{"compound": "sapphire (Al₂O₃)", "system": "Mg–Mg complex (Mg_Al–Mg_Al), charge -1, spin 1/2, about C1 symmetry, nucleus: O with 2 Al at 1.83 to 1.95 Å and 2 Mg at 2.02 to 2.29 Å, with the most spin", "method": "r2SCAN on HSE06 geometries", "quadrupole coupling eQVzz/h of ¹⁷O [MHz]": -11.0, "net spin on the atom (in its Voronoi cell) [electrons]": 0.626}
{"compound": "amorphous ternary oxide containing indium and gallium in a mole ratio of 2 to 1", "system": "O atom (bonded to 3 In and 1 Ga; 3.15 Å from the defect) at interstitial H (charge -1; as a hydroxyl; nearest metals In at 2.5 Å, Ga at 2.7 Å, In at 2.8 Å, In at 2.8 Å and Ga at 2.9 Å)", "method": "r2SCAN meta-GGA", "remark": "not checked against measurements; a learned potential made the glass; it may ionize in a larger cell; metals trap two of the electrons, and in HSE06 such forms are almost never as stable as charge +1; includes a lasting rearrangement of the glass; without the cell's charged background, about 0.2 eV higher per unit of positive charge; with the core hole its sign may differ", "initial-state O 1s binding-energy shift (relative to its element's mean in the defect-free film) [eV]": -0.74, "initial-state O 1s binding-energy shift (relative to the same atom without the defect) [eV]": -0.25}
{"compound": "bare Ru(0001)", "system": "C atom (bonded to 3 H and C; one of 4 alike) of intact adsorbed Zr(NEtMe)4, coverage 0.63 per nm²", "method": "r2SCAN+rVV10", "shortest bond length C-H [Å]": 1.09, "longest bond length C-H [Å]": 1.10, "bond length C-C [Å]": 1.51, "height above the adsorbate-free surface's top heavy atom [Å]": 3.2}
{"compound": "an adlayer of CN on Rh(100)", "system": "1.16 nm² cell", "method": "optB88-vdW//rev-vdW-DF2", "remark": "lies above a mixture of thinner and denser layers in rev-vdW-DF2", "mean formation energy per adsorbate (7.7 per nm², against CH4(g), NH3(g) and H2(g)) [eV]": 1.98, "mean formation energy per adsorbate (11.2 per nm², against CH4(g), NH3(g) and H2(g)) [eV]": 2.64, "mean formation energy per adsorbate (12.0 per nm², against CH4(g), NH3(g) and H2(g)) [eV]": 2.83}
{"compound": "the reaction MoF5* + Si* → MoF4* + SiF* on Si-terminated Mo5Si3(110)", "method": "RPBE//rev-vdW-DF2", "remark": "this method puts whole depositions too far uphill", "reaction energy (each species adsorbed separately) [eV]": -0.80}
{"compound": "amorphous ternary oxide containing indium and gallium in a mole ratio of 1 to 5", "system": "O atom (bonded to 1 In and 2 Ga; 2.80 Å from the defect) at interstitial H (charge +1; as a hydroxyl; nearest metals Ga at 2.3 Å, Ga at 2.5 Å, Ga at 2.6 Å, Ga at 2.7 Å and Ga at 2.9 Å)", "method": "r2SCAN meta-GGA", "remark": "such values missed their lab check; a learned potential made the glass", "quadrupole coupling C_Q of ¹⁷O [MHz]": 4.53, "field-gradient asymmetry η": 0.81}
{"compound": "the reaction SiH2I2* → SiH2I* + I* on Si-terminated PtSi(011) (axes b < a < c) precovered with 17.7 Pt per nm²", "system": "1.58 nm² cell", "method": "optB88-vdW//rev-vdW-DF2", "remark": "the same calculation in rev-vdW-DF2 missed its lab check on clean surfaces' barriers; the saddle is mainly another motion than the bond's breaking; further bonds break past the saddle", "energy of the transition state relative to the gas-phase reactant [eV]": -1.26, "energy of the transition state less that on the clean surface, both relative to the gas [eV]": -0.74}
{"compound": "GaSb", "space_group": "F-43m", "system": "S on Sb's site at the Ga core of the 90° Shockley partial, Burgers vector 1/6⟨112⟩, line along ⟨110⟩, glide plane (111), core structure: glide set, with the double-period reconstruction, one defect per 17.3 Å of line", "method": "r2SCAN meta-GGA", "distance from S to its nearest atom (in the bulk, charge +1) [Å]": 2.54, "Löwdin charge of S (in the bulk, charge +1) [e]": -0.11}
{"compound": "cleavage of the Si-N bond in Si(NH₂)₃-N(SiH₃)₂ (Si3N4 cluster model) by aqueous HF in the presence of H₃PO₄", "system": "explicit solvation +3 H2O, 1 M etchant, components pre-bound, second alternative to the lowest path located, associative (addition first)", "method": "ωB97M-V/C-PCM//B3LYP-D4", "remark": "this method missed its lab check; rough, as a constrained structure stands in for a saddle; ωB97M-V's Si-N barriers are far below those from measured etch rates", "Gibbs energy barrier at 25 °C (largest rise from the reactants or any minimum reached first) [kJ/mol]": 124.1}
{"compound": "Cl at the coincidence interface of Cu(111) with two sheets of 2H-MoS2", "system": "one impurity atom per 1.04 nm², near-coincidence match of 19:12 surface cells, in-plane rotation 6.6°, misfit accommodated by straining MoS₂ -0.2% and -0.2%", "method": "rev-vdW-DF2", "remark": "not checked against measurements; an idealized interface, with no sites tried inside the MoS2", "segregation energy from a substitutional site in bulk Cu (negative if bound) (most stable site) [eV]": -1.29}
{"compound": "pristine NiSi(010) in the Pnma setting with b as the smallest lattice parameter", "system": "surface Si atom (bonded to 4 Ni and Si, and to Cl of the adsorbate; level with the adsorbate-free surface's top heavy atom) beside intact adsorbed AlMeCl2, adsorbed at an areal density of 0.89/nm²", "method": "r2SCAN+rVV10", "remark": "the thin slab distorts; the surface is metastable, as it has a lower form; at best metastable, as a reacted form is lower", "shortest bond length Si-Ni [Å]": 2.27, "longest bond length Si-Ni [Å]": 2.41, "bond length Si-Si [Å]": 2.44, "bond length Si-Cl (to the adsorbate) [Å]": 2.29}
{"compound": "ZnInGaO₄", "space_group": "No. 160", "system": "substitutional Ce on the Zn site, ordered structure, charge state +2, phonon-carrier scattering neglected, directionally averaged", "method": "PBEsol (partly with r2SCAN force constants) + T-matrix and Boltzmann transport", "remark": "the same calculation in r2SCAN missed its lab check on dopants that give free carriers; the defect's scattering is probably a little low; the real, disordered material conducts heat much less well", "threshold defect concentration (lowering the lattice thermal conductivity at 300 K by 10%) [cm⁻³]": 8e+18, "threshold defect concentration (lowering the lattice thermal conductivity at 300 K by 50%) [cm⁻³]": 1.8e+20}
{"compound": "rutile SnO₂", "space_group": "No. 136", "system": "substitutional Ni on the Sn site, charge -1, spin 3/2, about D2h symmetry, nucleus: O with 1 Ni at 2.01 Å and 2 Sn at 2.05 Å, 2.01 Å from the atom with the most spin, mean of 2 alike", "method": "r2SCAN on HSE06 geometries", "remark": "the ground state is unsure", "quadrupole coupling eQVzz/h of ¹⁷O [MHz]": 5.40, "net spin on the atom (in its Voronoi cell) [electrons]": 0.157}
{"compound": "cubic CaF₂", "system": "O–O complex (O_F–O_F), Cs configuration, almost C2v, q = +2", "method": "HSE06 at r2SCAN's lattice", "bond length O-O (at the defect) [Å]": 1.200}
{"compound": "monoclinic ZrO₂", "space_group": "No. 14", "system": "La–vacancy complex (La_Zr–Vac_O), charge -2, spin 1/2, on the O site with 3 Zr at a mean 2.09 Å, about C1 symmetry, nucleus: La with 7 O at 2.26 to 3.16 Å, part of the defect, 3.57 Å from the atom with the most spin", "method": "HSE06 hybrid DFT", "remark": "hardly checked against measurements for such a metal; the isotropic part lacks core polarization", "principal ¹³⁹La hyperfine value (smallest in size) [MHz]": 1.77, "principal ¹³⁹La hyperfine value (middle in size) [MHz]": -3.51, "principal ¹³⁹La hyperfine value (largest in size) [MHz]": 15.6}
{"compound": "bare Ir(111) slab", "system": "N atom (in C8H20N2Si; bonded to 2 C and Si) of reacted SiH2(NEt2)2 (split into C8H20N2Si (on Ir) and 2 × H (on Ir)), adsorbed at an areal density of 0.63/nm²", "method": "RPBE ΔSCF on r2SCAN+rVV10 geometries", "remark": "its lab check passed, but had no case like this; other products may be lower", "core-level N 1s binding energy (from the Fermi level, calibrated to one measured line) [eV]": 398.06}
{"compound": "amorphous indium gallium zinc oxide with an atomic ratio of In:Ga:Zn = 3:1:2", "system": "O atom (bonded to 1 In, 1 Ga and 1 Zn; 2.11 Å from the defect) at interstitial H (charge +1; as a hydroxyl; nearest metals Zn at 2.4 Å, Zn at 2.5 Å, Zn at 2.7 Å, Zn at 2.8 Å and Ga at 3.1 Å)", "method": "LAK on r2SCAN geometries", "remark": "such values missed their lab check; a learned potential made the glass", "quadrupole coupling C_Q of ¹⁷O [MHz]": 4.06}
{"compound": "zinc-blende CdTe", "space_group": "No. 216", "system": "substitutional As on the Te site, charge -1, atom: Cd with 1 As at 2.59 Å and 3 Te at 2.89 Å, 2.6 Å from the defect", "method": "r2SCAN meta-GGA", "Bader charge of Cd (ground state) [e]": 0.57, "change in the Bader charge of Cd (from the perfect crystal) [e]": -0.03}
{"compound": "tetragonal polymorph of ZrO₂ (P42/nmc) with 12.5% of its cation sites taken by La and 6.25% by W", "system": "unstressed, disorder represented by a single Zr₂₆La₄W₂O₆₄ quasirandom cell", "method": "r2SCAN+rVV10", "remark": "the tetragonal cell is distorted, and is tetragonal only on average", "mean Bader charge of La [e]": 2.16, "mean Bader charge of Zr [e]": 2.69, "mean Bader charge of W [e]": 3.13, "mean Bader charge of O [e]": -1.32}
{"compound": "zinc-blende GaAs", "space_group": "No. 216", "system": "Ga–vacancy complex (Ga_As–Vac_As), charge 0, spin 1/2, about C1 symmetry, nucleus: As with 4 Ga at 2.45 to 2.47 Å, 4.21 Å from the atom with the most spin", "method": "PBEsol on HSE06 geometries", "net spin on the atom (in its Voronoi cell) [electrons]": 0.022}
{"compound": "VF₅(cr)", "system": "chain structure, space group Pnma, 8 formula units per primitive cell", "method": "PBE0-D4//rev-vdW-DF2", "remark": "the same calculation in rev-vdW-DF2 missed its lab check on differences between like compounds; melting and decomposition are ignored", "log10 of the vapor pressure in Pa (-175 °C)": -4.3, "log10 of the vapor pressure in Pa (-125 °C)": 2.1, "log10 of the vapor pressure in Pa (-75 °C)": 5.3, "log10 of the vapor pressure in Pa (25 °C)": 8.3, "sublimation temperature at a vapor pressure of 1 Torr [K]": 148}
{"compound": "monoclinic HfO₂", "space_group": "No. 14", "system": "substitutional P on the O site, threefold-coordinated O site, charge state +1, P relaxed off-site into an interstitial–vacancy-like configuration, free-carrier scattering neglected, defect concentration 1×10²⁰ cm⁻³, T = 300 K, RTA", "method": "PBEsol (partly with r2SCAN force constants) + T-matrix and Boltzmann transport", "remark": "the same calculation in r2SCAN missed its lab check on dopants that give free carriers; the defect's scattering is probably a little low; the host's anharmonic force constants fit less well than usual", "phonon frequency (below which 50% of the heat is carried) [THz]": 2.1, "phonon mean free path (below which 50% of the heat is carried) [nm]": 34}
{"compound": "ZrSiO4", "space_group": "I41/amd", "system": "La on Zr's site, with the pure elements as reservoirs", "method": "r2SCAN with HSE06 band edges", "remark": "not checked against measurements", "formation energy with Fermi level in mid gap [eV]": 1.88, "most stable charge with Fermi level in mid gap [e]": -1}
{"compound": "β-Si3N4(0001) with 6.0 NH2 and 6.0 NH per nm²", "system": "reaction N-H* + Ti(C5Me5)(OMe)3 → N-Ti(C5Me5)(OMe)2* + MeOH (first ligand exchange), 1.50 nm² cell", "method": "r2SCAN+rVV10", "zero-point correction to the activation barrier (from the adsorbed state) [eV]": -0.09, "zero-point correction to the transition-state energy (relative to the separated reactants) [eV]": -0.08, "zero-point correction to the adsorption energy before reaction [eV]": 0.01, "zero-point correction to the reaction energy (from the separated reactants to the separated products) [eV]": -0.05}